DFT results

Formula	Case	Functional	Remark	Decadic logarithm of the kinetic constant in 1/s for an intermediate crossing the barrier at 100 °C	Decadic logarithm of the kinetic constant in 1/s for an intermediate crossing the barrier at 200 °C	Decadic logarithm of the kinetic constant in 1/s for an intermediate crossing the barrier at 300 °C	Decadic logarithm of the kinetic constant in 1/s for an intermediate crossing the barrier at 400 °C
α-cristobalite SiO2(101) with 4.9 single silanols per nm²	reaction O-Hf(OEt)3* → O-Hf(OH)(OEt)2* + CH2=CH2 (alkene elimination; following O-H* + Hf(OEt)4 → O-Hf(OEt)3* + EtOH; the grafted Hf is bonded to one O and one OH of the surface), 1.63 nm² cell	transition-state theory on ωB97M-V//r2SCAN+rVV10	not checked against measurements	-18.2	-11.7	-7.4	-4.3